DFT results

With RPBE, we obtain for the (211) surface of Ni₄ErP₂ (P4₂/mnm, tetragonal) a RPBE ΔE_ads(*O) of -0.33 eV, a RPBE ΔE_ads(*N) of 0.41 eV and a DFT-RPBE ΔΔE_ads(N − O) of 0.74 eV.
Calculations on a neutral vacant cadmium site in CdRb₂O₂ (I4/mmm, tetragonal) with DFT (r2SCAN) yield a vacancy-induced change in total magnetic moment of 0.00 μ_B.
Calculations on a neutral vacant nitrogen site in WZr₁₅O₉N₁₆ (R3, rhombohedral) with DFT (r2SCAN) yield a vacancy-induced change in total magnetic moment of 0.98 μ_B.
With DFT (r2SCAN), we obtain for the (11-2) surface of Zr₂PdZn₁₁Ba₁₂S₂₈ (Cm, monoclinic) a surface energy per unit area of 0.49 J m-2.
Calculations on the (11-1) surface of ScBiO₄ (P2/c, monoclinic) with DD-RSH-CAM, as a correction to r2SCAN+rVV10 (remark: a learned potential puts a cut that couldn't be used 0.09 J/m² lower) yield an IP (DD-RSH-CAM) of 9.26 eV and an electron affinity χ calculated with DD-RSH-CAM of 5.42 eV.
With r2SCAN+rVV10, we obtain for SF₈ (R-3, rhombohedral) a density ρ of 2.50 g cm⁻³, a signed distance to the hull of all other phases (positive above) of 14 meV per atom and a cohesive energy (E_coh) of 2.66 eV atom⁻¹.
Calculations on the (101) surface of SnSrTe₂ (Pmn2₁, orthorhombic) with DFT (r2SCAN) yield a surface energy per unit area of 0.26 J m-2.
With DFT (r2SCAN), we obtain for Ti2V2GaAlC2 (P-6m2) a net spin moment of 0.00 μ_B/atom.
Calculations on the (21-34) surface of IrLa₇O₁₂ (R-3, rhombohedral) with DFT (r2SCAN) yield a surface energy per unit area of 1.02 J m-2.
With r2SCAN+rVV10, we obtain for NaF (P6₃/mmc, hexagonal) a theoretical smallest direct band-gap energy Eg,dir of 7.18 eV. In experiments on NaF (NaCl structure, Fm-3m), the band gap is 11.6 eV.
Calculations on BiHSe₂O₆ (Cc, monoclinic) with r2SCAN+rVV10 yield an atomic volume of 14.4 Å³/atom.
With DFT (r2SCAN), we obtain for NaCu3O4 (Pm-3n) a G of 55 GPa and a Young's modulus of elasticity of 150 GPa.
With DFT (r2SCAN), we obtain for Li₃As₄O₁₂ (C2/m, monoclinic) an atomic volume of 9.9 Å³/atom.
Calculations on Fe₂Ba₂O₅ (P4/mmm, tetragonal) with hybrid DFT (HSE06) yield a net spin moment of 0.00 μ_B/atom.
With hybrid DFT (HSE06), we obtain for y-Y₂Si₂O₇ a theoretical smallest direct band-gap energy Eg,dir of 7.18 eV and a theoretical Eg^SOC of 7.07 eV.
Calculations on Al₃NiZr₂ (R-3m, rhombohedral) with DFT (r2SCAN) yield an atomic volume of 16.6 Å³/atom.